Computed values

We ran r²SCAN on W3Hf/amorphous ZrO2 (remark: a learned potential made the glass) and found that its work function of the separated electrode is 3.89 eV and its unrelaxed W_sep is 3.69 J/m^2.
We ran r²SCAN on Ga3Cu/amorphous ZrO2 (remark: a learned potential made the glass) and found that its work function of the separated electrode is 4.25 eV and its unrelaxed W_sep is 0.683 J/m^2.
When Sr3Nb/amorphous Al2O3 is calculated with r²SCAN (remark: a learned potential made the glass), the work function of the separated electrode is 2.58 eV.
When Al3Lu/amorphous Al2O3 is calculated with r²SCAN (remark: a learned potential made the glass), the work function of the separated electrode is 3.65 eV and the unrelaxed W_sep is 1.82 J/m^2.
When MoNi/amorphous ZrO2 is calculated with r²SCAN (remark: a learned potential made the glass), the work function of the separated electrode is 4.28 eV and the unrelaxed W_sep is 2.53 J/m^2.
When BeNi/amorphous HfO2 is calculated with r²SCAN (remark: a learned potential made the glass), the work function of the separated electrode is 4.24 eV and the unrelaxed W_sep is 2.75 J/m^2.
When Al3Ru/amorphous ZrO2 is calculated with r²SCAN (remark: a learned potential made the glass), the work function of the separated electrode is 4.06 eV and the unrelaxed W_sep is 2.26 J/m^2.
We ran r²SCAN on Ti3Cd on amorphous ZrO2 (remark: a learned potential made the glass) and found that its work function of the separated electrode is 3.54 eV and its unrelaxed W_sep is 3.46 J/m^2.
We ran r²SCAN on Fe3Ti on amorphous Al2O3 (remark: a learned potential made the glass) and found that its work function of the separated electrode is 3.56 eV and its unrelaxed W_sep is 3.05 J/m^2.
When CaNi/amorphous ZrO2 is calculated with r²SCAN (remark: a learned potential made the glass), the work function of the separated electrode is 2.87 eV and the unrelaxed W_sep is 2.81 J/m^2.
We ran r²SCAN on Ca3Ta/amorphous HfSiO4 (remark: a learned potential made the glass) and found that its work function of the separated electrode is 2.73 eV.
When Ag3Pt/amorphous ZrO2 is calculated with r²SCAN (remark: a learned potential made the glass), the work function of the separated electrode is 4.33 eV and the unrelaxed W_sep is 0.663 J/m^2.
We ran r²SCAN on Cd3Ti/amorphous ZrO2 (remark: a learned potential made the glass) and found that its work function of the separated electrode is 3.59 eV and its unrelaxed W_sep is 1.50 J/m^2.
We ran r²SCAN on Ga/amorphous Al2O3 (remark: a learned potential made the glass) and found that its work function of the separated electrode is 4.22 eV and its unrelaxed W_sep is 0.748 J/m^2.
We ran r²SCAN on TaZr/amorphous ZrO2 (remark: a learned potential made the glass) and found that its work function of the separated electrode is 3.50 eV and its unrelaxed W_sep is 3.78 J/m^2.
When CoIr on amorphous HfO2 is calculated with r²SCAN (remark: a learned potential made the glass), the work function of the separated electrode is 4.80 eV and the unrelaxed W_sep is 2.29 J/m^2.